Calculated properties

compound	symmetry	functional	result
cubic MgTaPt6	#225	r²SCAN	V/N 15 Å³ per atom
rhombohedral Pb4SnTeS4	#160	HSE06 with spin-orbit coupling where it matters, averaged at 300 K, over all directions	direction-averaged hole mass from HSE06 0.11 m_0